First-principles data

| Compound | Space group | System | observed | Functional | Remark | Result |
|---|---|---|---|---|---|---|
| Sc<sub>4</sub>AgGa<sub>2</sub>In | R-3m | at 12 GPa | - | PBEsol | - | calculated bandgap energy 0.00 eV |
| GaAlPAs | Pmm2 | -3% biaxial strain in the (001) plane | - | GW (G₀W₀@r²SCAN) | - | calculated bandgap energy 1.67 eV |
| AgCd<sub>2</sub>GaO<sub>4</sub> | C2 | - | - | HSE06 | - | photon energy at which the absorption coefficient reaches 10 μm⁻¹ 1.449 eV; reflectivity at 589 nm 14.96 %; optical constant n at 589 nm 2.103; k at 589 nm 0.512; optical constant n at 193 nm 1.922; k at 193 nm 0.551 |
| AgInTeS | I212121 | +2% uniaxial strain along [100] | - | HSE06@PBE | - | calculated bandgap energy 1.08 eV |
| Tl<sub>2</sub>VSCl<sub>5</sub> | I4mm | +3% biaxial strain in the (001) plane, other dimensions held | - | HSE12 | - | calculated direct band gap 2.556 eV |
| ZrTiN<sub>2</sub> | C2 | -3% biaxial strain in the (010) plane | - | r²SCAN | - | average volume per atom 10.4 A^3/atom |
| Pb<sub>2</sub>CaNBi | P4/mmm | - | - | PET-OMat-S (machine-learned potential) | - | average volume per atom 26.0 A^3/atom |
| LiCu<sub>2</sub>TaSeS<sub>3</sub> | C2 | - | - | PBEsol | - | total energy with respect to the Cm-ordered phase 1.210 meV atom⁻¹ |
| RbV2S2O | P4/mmm | - | - | PBEsol | - | compression modulus 65 GPa |
| SbIn<sub>3</sub>Se<sub>6</sub> | P2<sub>1</sub>/m | on the lattice of SbIn3S6 | - | r²SCAN | - | mean nearest-neighbour distance 2.615 Å; average first-shell bond length around the Se site 2.711 Å |
| PdSeBr | C2/m | on the lattice of PdSBr | - | TASK | - | effective mass of electrons 0.44 m₀ |
| Mg4Ag2Au4InPb | P2/m | - | - | r²SCAN | - | E<sub>form</sub> -0.35 eV atom⁻¹ |
| ErAgIn | P-62m | - | - | SevenNet-l3i5 (machine-learned potential) | - | E<sub>form</sub> -0.36 eV atom⁻¹ |
| SrNb<sub>2</sub>O<sub>6</sub> | P-31m | -0.8% biaxial strain in the (0001) plane | - | vdW-DF2 | doubtful | effective mass of electrons 1.52 m₀ |
| V<sub>4</sub>Ru<sub>4</sub>Zn<sub>3</sub>Cu | I4mm | - | - | r²SCAN-L | doubtful: it includes the strain energy of another functional's geometry | E<sub>form</sub> -0.25 eV atom⁻¹ |
| half-Heusler TiPtGe | F-43m | +2.4% shear strain between [001] and [110] | - | HSE06 | - | mean nearest-neighbour distance 2.551 Å; smallest first-neighbour distance of platinum 2.550 Å; longest Pt bond length in the first coordination shell 2.585 Å |
| Re<sub>3</sub>FePdNi<sub>3</sub> | P4mm | - | - | SCAN+rVV10 | doubtful: it includes the strain energy of another functional's geometry | E<sub>form</sub> 0.06 eV atom⁻¹ |
| GeMn<sub>2</sub>F<sub>6</sub> | P-31m | - | - | HLE17 | - | magnetization M 1.11 Bohr magnetons per atom |
| C<sub>6</sub>H<sub>5</sub>BrN<sub>2</sub> | P-1 | - | - | PET-MAD-S 1.6+D3(BJ) (machine-learned potential) | - | average volume per atom 12.4 A^3/atom |
| Cd<sub>2</sub>InSbO<sub>6</sub> | R3 | - | - | r²SCAN+D3(BJ) | - | effective mass of electrons 0.19 m₀ |
| BAl<sub>2</sub>Sb<sub>2</sub>As | P3m1 | - | - | PBEsol | - | lowest zone-center optical phonon frequency (negative if imaginary) 31.29 cm^-1 |
| Ba3MoO6 | C2/m | - | - | HSE06 | - | calculated direct band gap 3.786 eV; hole effective mass (harmonic mean over directions) 1.750 m₀ |
| Li3N | Pm-3m | - | Li3N (P6/mmm): refractive index = 2.12 (at 589 nm) | mTASK | - | photon energy at which the absorption coefficient reaches 10 μm⁻¹ 3.318 eV; reflectivity at 589 nm 12.37 %; optical constant n at 589 nm 2.085; k at 589 nm 0.000; optical constant n at 193 nm 0.942; k at 193 nm 0.552 |
| Ba<sub>4</sub>In | I4/m | - | - | r²SCAN | - | compression modulus 11 GPa |